Computed values

SCAN run on orthorhombic Al₄PAs₃ [No. 25] finished: hole mass (harmonic mean over directions) = 0.315 m_e
PBEsol run on tetragonal HfZr₃Se₈ [No. 121] finished: hole mass (harmonic mean over directions) = 0.303 m_e
PBEsol run on Mg4ZnCdO6 [Pm], +0.5% biaxial strain in the (001) plane (remark: doubtful) finished: hole mass (harmonic mean over directions) = 1.574 m_e
LDA run on AgCu3O2 [Cmce], +1% biaxial strain in the (001) plane finished: hole mass (harmonic mean over directions) = 0.295 m_e, energy relative to the unstrained cell = 0.380 meV/atom
mBJ run on ringwoodite (dimagnesium silicate) (remark: doubtful) finished: hole mass (harmonic mean over directions) = 3.166 m_e
PBEsol run on CaBrCl [P2/m], +2.4% biaxial strain in the (001) plane, other dimensions held finished: hole mass (harmonic mean over directions) = 2.157 m_e, energy relative to the unstrained cell = 6.297 meV/atom, mean in-plane stress, positive in tension = 1.466 GPa
LDA run on orthorhombic MgZn₃S₄ [No. 25] finished: hole mass (harmonic mean over directions) = 0.419 m_e
BLYP run on rhombohedral KCu₃O₂ [No. 166], pressure: 2.5 GPa finished: hole mass (harmonic mean over directions) = 3.163 m_e